First-principles data

Crystal; Case; Functional; Remark; Log10 of the forward rate constant in s⁻¹ (200 °C); Log10 of the forward rate constant in s⁻¹ (300 °C); Log10 of the forward rate constant in s⁻¹ (400 °C)
reaction Ir(EtCp)(CO)2* → Ir(cyclo[C(CHCH3)CHCHCHCH])(CO)2* + H* on Ir(111) precovered with 5.6 NH per nm²; supercell area of 1.61 nm²; harmonic transition-state theory on optB88-vdW//rev-vdW-DF2; "the same calculation in rev-vdW-DF2 missed its lab check on clean surfaces' barriers; the layer rearranges into a higher form than its reference, and a lower one may exist; an adsorbate's ring lies on the surface, and has nearly left its metal; the layer has a lower arrangement that the search missed; the search may have missed a lower arrangement of the layer; may be too fast, as any rise to the separated fragments isn't counted"; 6.8; 7.8; 8.6